Simulation summary

Q: What does DFT-PBE give for neutral oxygen in an interstitial position (O$_{\mathrm{i}}$) in orthorhombic Mg$_{14}$HfSn (Amm2, #38) (32-atom cell)?
A: The average DOS within approximately ±0.4 eV of the Fermi level is 0.459 states/eV per atom.